Sn4SSeTe2 (P2/m) by DFT-PBE => average distance from the Sn site to its 6 nearest neighbors 3.092 Å